First-principles data

Within strained cells' stresses (r²SCAN), LiBiPd2O4 (P4/nmm) is found to have an AMSET input longitudinal modulus of 126 GPa.
AgHoBaSe3 (Cmcm) (temperature: 300, carriers: holes, doping: 19) was studied in strained cells' stresses (r²SCAN+rVV10), where its AMSET input longitudinal modulus equals 89 GPa.
Within strained cells' stresses (r²SCAN+rVV10), PdSrTeO6 (P312) is found to have an AMSET input longitudinal modulus of 175 GPa.
HfTl2Te3 (P2_1/m) (temperature: 600, bands: hse06, carriers: holes, doping: 19) was studied in strained cells' stresses (r²SCAN+rVV10), where its AMSET input longitudinal modulus equals 53 GPa.
In4Bi2S9 (P-3c1) was studied in strained cells' stresses (r²SCAN), where its AMSET input longitudinal modulus equals 109 GPa.
Within strained cells' stresses (r²SCAN+rVV10), Zn2Cd3TeSe4 (Imm2) is found to have an AMSET input longitudinal modulus of 80 GPa.
WRb2O4 (C2/m) was studied in strained cells' stresses (r²SCAN), where its AMSET input longitudinal modulus equals 43 GPa.
Mg2BaO3 (Immm) was studied in strained cells' stresses (r²SCAN), where its AMSET input longitudinal modulus equals 208 GPa.
wurtzite-stannite ZnCu2GeS4 was studied in strained cells' stresses (r²SCAN), where its AMSET input longitudinal modulus equals 132 GPa.
Within strained cells' stresses (r²SCAN+U), MoSc2O6 (P321) (temperature: 900, bands: hse06, carriers: electrons, doping: 19) is found to have an AMSET input longitudinal modulus of 263 GPa.
Within DFT-r2SCAN, alpha-CsSb (temperature: 600, carriers: holes, doping: 19) is found to have an AMSET input longitudinal modulus of 18 GPa.
Sc2SeS2 (Fddd) (temperature: 600, bands: hse06, carriers: electrons, doping: 19) was studied in strained cells' stresses (r²SCAN+rVV10), where its AMSET input longitudinal modulus equals 116 GPa.
Within strained cells' stresses (r²SCAN+rVV10), Zn2HgMg2Se5 (Cmc2_1) (temperature: 600, bands: hse06, carriers: holes, doping: 19) is found to have an AMSET input longitudinal modulus of 83 GPa.
orthorhombic ZrCaO3 (Pnma) was studied in strained cells' stresses (r²SCAN), where its AMSET input longitudinal modulus equals 288 GPa.
Within strained cells' stresses (r²SCAN+rVV10), AlHg2AgTe4 (I-42m) is found to have an AMSET input longitudinal modulus of 66 GPa.
Li2SiS3 (Cmc2_1) was studied in strained cells' stresses (r²SCAN), where its AMSET input longitudinal modulus equals 65 GPa.